| compound | space group | case | functional | remark | result |
|---|---|---|---|---|---|
| AgBP2S6 | - | sheet, +1.5% biaxial strain in its plane | DFT-PBE | without LO-TO splitting | highest phonon wavenumber at q = 0 (without LO–TO splitting) 648 1/cm |
| lanthanum iron gallium oxide La2FeGaO6 | P4/mmm | - | DFT-PBEsol | - | formation energy -2.6 eV/atom |
| GeIn2O7Si | Cm | biaxial ε_∥ = -1.5%, (001) plane | DFT-PBE | doubtful | hole conductivity effective mass (directional harmonic mean) 2.459 m0 |
| Pt2S2SeSnTe3 | - | nanosheet | DFT-PBEsol | - | hole conductivity effective mass (directional harmonic mean) 0.811 m0 |